PBEsol on HSE06 geometries run on Si-I, B–Mn defect pair (B(Si)–Mnᵢ), charge +1, spin 5/2, about C3v symmetry, nucleus: Si with 4 Si at 2.36 to 2.42 Å and 1 Mn at 2.82 Å, 2.82 Å from the atom with the most spin, mean of 3 alike finished: net unpaired spin inside the atomic Voronoi polyhedron = 0.051 electrons
HSE06 run on zinc-blende GaP (space group F-43m), interstitial Mg, in the lowest form on its migration path (remark: not checked against measurements) finished: relaxation volume in charge state +2 with the Fermi level at the valence band maximum = 19.5 Å³, relaxation volume for q = +2, EF at the CBM = 13.1 Å³
ωB97M-V//r²SCAN+rVV10 run on amorphous HfO₂ surface with an OH density of 6.7 nm⁻², reaction O-H* + Hf(NMe2)4 → O-Hf(NMe2)3* + HNMe2 (Hf(NMe2)4 = tetrakis(dimethylamido)hafnium) at a full inhibitor layer of trichloro(propyl)silane (bound by Si(nPr)Cl3 + H* → SiC3H7Cl2* + HCl; 2.5 per nm²), in-plane cell area 1.19 nm² (remark: not checked against measurements; a higher saddle may lie on the way; a surface atom is drawn up, over an unknown barrier; an unconfirmed saddle; one patch of a glass that a learned potential made) finished: apparent activation energy relative to the separated reactants = 0.69 eV, activation barrier relative to the adsorbed state = 1.76 eV, inhibitor-induced shift in transition-state energy (inhibited minus uninhibited surface, each at its best site) = 2.82 eV
B2GP-PLYP-D3(BJ)//ωB97X-D3(BJ) run on gas-phase dissociative electron attachment e⁻ + Zr(NH2)3(NMe2) → Zr(NH2)3⁻ + NMe2 (remark: not checked against measurements) finished: reaction threshold energy from thermochemistry at 0 K = 3.63 eV